Crystal & Space group & Theory & Remark & Result & measured \\
\hline
SrCa3V4O12 & Pm & r2SCAN+U and HSE06 & - & optical dielectric constant 5.80; lattice contribution to the permittivity ε_latt 55.8; index of refraction (n) 2.41; Δn 0.119; reflectivity below the band gap 0.171; clamped-ion polarisability 32.2 Å³ per formula unit & - \\
cubic double perovskite AlSr2SbO6 & - & DFT (r2SCAN) & has imaginary modes & optical dielectric constant 3.64; index of refraction (n) 1.91; Δn 0.000; reflectivity below the band gap 0.098; clamped-ion polarisability 13.1 Å³ per formula unit; maximum polar LO phonon wavenumber 792 cm⁻¹ & - \\
orthorhombic BaCuCO3F2 & Pbcm & r2SCAN and HSE06 & - & optical dielectric constant 2.83; lattice contribution to the permittivity ε_latt 6.85; index of refraction (n) 1.68; Δn 0.133; reflectivity below the band gap 0.065; clamped-ion polarisability 9.01 Å³ per formula unit & - \\
trigonal Cr2GaAgO8 & P-3 & DFT (r2SCAN) & has imaginary modes & optical dielectric constant 4.26; index of refraction (n) 2.07; Δn 0.232; reflectivity below the band gap 0.121; clamped-ion polarisability 20.0 Å³ per formula unit; maximum polar LO phonon wavenumber 1041 cm⁻¹ & - \\
LaBiSe3 & P21/m & r2SCAN and r2SCAN+rVV10 & - & optical dielectric constant 11.0; lattice contribution to the permittivity ε_latt 27.4; index of refraction (n) 3.32; Δn 0.244; reflectivity below the band gap 0.288; clamped-ion polarisability 26.9 Å³ per formula unit & - \\
monoclinic Ru2CuSr6O12 & C2/m & r2SCAN and HSE06 & - & optical dielectric constant 4.93; lattice contribution to the permittivity ε_latt 13.2; index of refraction (n) 2.22; Δn 0.128; reflectivity below the band gap 0.143; clamped-ion polarisability 39.2 Å³ per formula unit & - \\
langasite-type barium tantalum gallium silicate & - & DFT (r2SCAN) & - & optical dielectric constant 3.31; lattice contribution to the permittivity ε_latt 8.59; index of refraction (n) 1.82; Δn 0.044; reflectivity below the band gap 0.084; clamped-ion polarisability 34.1 Å³ per formula unit & - \\
tetragonal Ga2MgTe4 & I-4 & hybrid DFT (HSE06) & - & optical dielectric constant 7.44; index of refraction (n) 2.73; Δn 0.065; reflectivity below the band gap 0.215; clamped-ion polarisability 36.4 Å³ per formula unit & - \\
tetragonal CaSr3Se4 & P4/mmm & r2SCAN and r2SCAN+rVV10 & - & optical dielectric constant 4.81; lattice contribution to the permittivity ε_latt 6.09; index of refraction (n) 2.19; Δn 0.002; reflectivity below the band gap 0.140; clamped-ion polarisability 31.3 Å³ per formula unit & - \\
monoclinic TiGe2F8 & C2/m & r2SCAN+U and r2SCAN+U+rVV10 & has imaginary modes & optical dielectric constant 3.01; index of refraction (n) 1.73; Δn 0.150; reflectivity below the band gap 0.072; clamped-ion polarisability 15.0 Å³ per formula unit; maximum polar LO phonon wavenumber 669 cm⁻¹ & - \\
MgIn2TiO6 & R3 & DFT (r2SCAN) & - & optical dielectric constant 4.54; lattice contribution to the permittivity ε_latt 12.5; index of refraction (n) 2.13; Δn 0.087; reflectivity below the band gap 0.131; clamped-ion polarisability 14.7 Å³ per formula unit & - \\
tetragonal ZnGdAsO & P4/nmm & r2SCAN and HSE06 & - & optical dielectric constant 8.59; lattice contribution to the permittivity ε_latt 16.0; index of refraction (n) 2.93; Δn 0.412; reflectivity below the band gap 0.241; clamped-ion polarisability 12.0 Å³ per formula unit & - \\
orthorhombic MoLa3O7 & Cmcm & hybrid DFT (HSE06) & - & optical dielectric constant 4.61; index of refraction (n) 2.15; Δn 0.017; reflectivity below the band gap 0.133; clamped-ion polarisability 21.6 Å³ per formula unit & - \\
orthorhombic InScO3 & Pnma & DFT (r2SCAN) & has imaginary modes & optical dielectric constant 4.48; index of refraction (n) 2.12; Δn 0.054; reflectivity below the band gap 0.128; clamped-ion polarisability 7.66 Å³ per formula unit; maximum polar LO phonon wavenumber 728 cm⁻¹ & - \\
tetragonal CdSiSb2 & I-42d & r2SCAN and r2SCAN+rVV10 & - & optical dielectric constant 14.6; lattice contribution to the permittivity ε_latt 1.40; index of refraction (n) 3.82; Δn 0.048; reflectivity below the band gap 0.342; clamped-ion polarisability 23.4 Å³ per formula unit & - \\
orthorhombic ZnGd2BaO5 & Pnma & r2SCAN and HSE06 & - & optical dielectric constant 4.10; lattice contribution to the permittivity ε_latt 17.2; index of refraction (n) 2.03; Δn 0.022; reflectivity below the band gap 0.115; clamped-ion polarisability 15.6 Å³ per formula unit & - \\
triclinic HgC12N6H8Br2 & P-1 & r2SCAN and r2SCAN+rVV10 & - & optical dielectric constant 3.57; lattice contribution to the permittivity ε_latt 1.55; index of refraction (n) 1.89; Δn 0.410; reflectivity below the band gap 0.095; clamped-ion polarisability 38.8 Å³ per formula unit & - \\
trigonal cesium hexachloroplutonate(IV) & P-3m1 & hybrid DFT (HSE06) & - & optical dielectric constant 2.95; index of refraction (n) 1.72; Δn 0.044; reflectivity below the band gap 0.070; clamped-ion polarisability 26.6 Å³ per formula unit & refractive index = 1.728 (at 589 nm, middle principal value) \\
Ca5TiN4F2 & Amm2 & DFT (r2SCAN) & - & optical dielectric constant 4.55; lattice contribution to the permittivity ε_latt 7.14; index of refraction (n) 2.13; Δn 0.081; reflectivity below the band gap 0.131; clamped-ion polarisability 24.2 Å³ per formula unit & - \\
monoclinic AlAgGe2O6 & C2/c & DFT (r2SCAN) & - & optical dielectric constant 3.09; lattice contribution to the permittivity ε_latt 4.41; index of refraction (n) 1.76; Δn 0.052; reflectivity below the band gap 0.076; clamped-ion polarisability 13.5 Å³ per formula unit & - \\
Li2RuF6 & P42/mnm & r2SCAN and HSE06 & - & optical dielectric constant 2.45; lattice contribution to the permittivity ε_latt 4.05; index of refraction (n) 1.57; Δn 0.037; reflectivity below the band gap 0.049; clamped-ion polarisability 7.53 Å³ per formula unit & - \\
cubic TiBa4P4 & P-43n & hybrid DFT (HSE06) & - & optical dielectric constant 7.37; index of refraction (n) 2.71; Δn 0.000; reflectivity below the band gap 0.213; clamped-ion polarisability 46.3 Å³ per formula unit & - \\
tetragonal barium cobalt vanadate & I41/acd & hybrid DFT (HSE06) & - & optical dielectric constant 4.24; index of refraction (n) 2.06; Δn 0.023; reflectivity below the band gap 0.120; clamped-ion polarisability 20.3 Å³ per formula unit & - \\
trigonal Zn4MgSe5 & P3m1 & hybrid DFT (HSE06) & - & optical dielectric constant 5.59; index of refraction (n) 2.37; Δn 0.000; reflectivity below the band gap 0.165; clamped-ion polarisability 33.9 Å³ per formula unit & - \\